First-principles data

Na4Ti3OsO12 (space group Pc)
functional: HSE
electronic band gap at the HSE06 level: 1.50 eV

BaGa2SnSe6 (space group P1)
functional: HSE
electronic band gap at the HSE06 level: 2.52 eV
experimental value: BaGa2SnSe6 (trigonal, R3): band gap 1.95 eV

Cs2Sn2O3 (space group R3m)
functional: HSE
electronic band gap at the HSE06 level: 3.38 eV

NaCa3SbTe5 (space group Cm)
functional: HSE
electronic band gap at the HSE06 level: 1.90 eV

Sr3ThAuAs3 (space group Pm-3m)
functional: HSE
electronic band gap at the HSE06 level: 1.16 eV

KAuPo (space group Pmma)
functional: HSE
electronic band gap at the HSE06 level: 1.08 eV